Computed values

Within rev-vdW-DF2, triclinic Pb₅GeO₈ (P-1) (using the SnPb₅O₈ cell parameters) is found to have a median optical transition energy of 4.882 eV.
RuPt2AgCu4 (R-3m) (+1.5% biaxial strain in the (11-20) plane) was studied in TM, where its net magnetization equals 0.27 μB per atom.